Within r2SCAN-D4//ωB97X-D3(BJ), the gas-phase oxidative addition Mo(EtCp)2 + CH3CH2I → Mo(C2H5)(EtCp)2I (remark: the same calculation in ωB97M-V missed its lab check on transition metals' reaction enthalpies) is found to have a reaction enthalpy at 298 K of -159.5 kJ/mol.
the gas-phase protolysis CuI + H2O2 → Cu(OOH) + HI was studied in PBE0-D3(BJ)//ωB97X-D3(BJ) (remark: the same calculation in ωB97M-V missed its lab check on transition metals' reaction enthalpies), where its reaction enthalpy at 298 K equals 162.6 kJ/mol.
the gas-phase oxidative addition TaHCp2 + HBr → TaH2Cp2Br was studied in PBE0-D3(BJ)//ωB97X-D3(BJ) (remark: the same calculation in ωB97M-V missed its lab check on transition metals' reaction enthalpies; strong spin-orbit coupling is left out), where its reaction enthalpy at 298 K equals -206.2 kJ/mol.
Within r2SCAN-D4//ωB97X-D3(BJ), the gas-phase protolysis SiH3N(CH3)2 + (CH3)3CNH2 → SiH2(N(CH3)2)(NHC(CH3)3) + H2 is found to have a reaction enthalpy at 298 K of -62.1 kJ/mol.
Within ωB97M-V//ωB97X-D3(BJ), the protonolysis reaction IrClF₅(g) + HCl(g) → IrCl₂F₄(g) + HF(g) (remark: this method missed its lab check on transition metals' reaction enthalpies; strong spin-orbit coupling is left out) is found to have a reaction enthalpy at 298 K of -28.5 kJ/mol, a Gibbs energy of reaction at 100 °C and 1 bar of -30.3 kJ/mol, a Gibbs energy of reaction at 200 °C and 1 bar of -30.8 kJ/mol, a Gibbs energy of reaction at 300 °C and 1 bar of -31.4 kJ/mol and a Gibbs energy of reaction at 400 °C and 1 bar of -31.9 kJ/mol.
the protonolysis reaction SiI₃CH₃(g) + HI(g) → SiI₄(g) + CH₄(g) was studied in CCSD(T)//ωB97X-D3(BJ), where its reaction enthalpy at 298 K equals -57.6 kJ/mol.
the gas-phase Cp protonolysis RuEtCp(CO)2 + HBr → Ru(C₂H₅)Br(CO)₂ + CpH was studied in PW6B95-D3(BJ)//ωB97X-D3(BJ) (remark: the same calculation in ωB97M-V missed its lab check on transition metals' reaction enthalpies), where its reaction enthalpy at 298 K equals 79.8 kJ/mol.
the gas-phase protolysis HfCl4 + PH3 → Hf(PH2)Cl3 + HCl was studied in r2SCAN-D4//ωB97X-D3(BJ) (remark: the same calculation in ωB97M-V missed its lab check on transition metals' reaction enthalpies), where its reaction enthalpy at 298 K equals 143.8 kJ/mol.
the protonolysis reaction NbF₅(g) + CH₃SH(g) → Nb(CH₃S)F₄(g) + HF(g) was studied in PBE0-D3(BJ)//ωB97X-D3(BJ) (remark: the same calculation in ωB97M-V missed its lab check on transition metals' reaction enthalpies), where its reaction enthalpy at 298 K equals 47.2 kJ/mol.
Within PW6B95-D3(BJ)//ωB97X-D3(BJ), the gas-phase abstraction pathway from CoCl₂ + SiCl₃ to CoCl + SiCl₄ (remark: the same calculation in ωB97M-V missed its lab check on transition metals' reaction enthalpies) is found to have a reaction enthalpy at 298 K of -55.3 kJ/mol.
Within ωB97M-V//ωB97X-D3(BJ), the protonolysis reaction Ga(CH₃O)₂(CH₃)(g) + CH₃OH(g) → Ga(CH₃O)₃(g) + CH₄(g) is found to have a reaction enthalpy at 298 K of -49.0 kJ/mol, a Gibbs energy of reaction at 100 °C and 1 bar of -39.0 kJ/mol, a Gibbs energy of reaction at 200 °C and 1 bar of -35.7 kJ/mol, a Gibbs energy of reaction at 300 °C and 1 bar of -32.2 kJ/mol and a Gibbs energy of reaction at 400 °C and 1 bar of -28.5 kJ/mol.
the homogeneous gas reaction in which AlHCl₂ and BH₃ swap ligands to yield AlH₂Cl and BH₂Cl was studied in CCSD(T)//ωB97X-D3(BJ) (remark: not checked against measurements), where its reaction enthalpy at 298 K equals 60.4 kJ/mol.
Within CCSD(T)//ωB97X-D3(BJ), CoCl₂ + SiH₂Cl₂ → Co(SiHCl₂)Cl + HCl (silylation, gas phase) (remark: not checked against measurements; a ground state's spin is unsure; an atom bridges the metal and another atom in the product) is found to have a reaction enthalpy at 298 K of 144.6 kJ/mol.
the gas-phase reaction of Ti(CH₃CH(CH₃)O)4 with SiH₄ to form Ti(CH₃CH(CH₃)O)3(SiH₃) and CH₃CH(CH₃)OH was studied in r2SCAN-D4//ωB97X-D3(BJ) (remark: not checked against measurements), where its reaction enthalpy at 298 K equals 144.5 kJ/mol.
Within CCSD(T)//ωB97X-D3(BJ), the gas-phase ligand exchange MgCp2 + AlCl3 → MgCpCl + AlCpCl2 (remark: not checked against measurements) is found to have a reaction enthalpy at 298 K of 33.3 kJ/mol.
the protonolysis reaction ScH₂Br(g) + H₂(g) → ScH₃(g) + HBr(g) was studied in PBE0-D3(BJ)//ωB97X-D3(BJ) (remark: the same calculation in ωB97M-V missed its lab check on transition metals' reaction enthalpies), where its reaction enthalpy at 298 K equals 220.4 kJ/mol.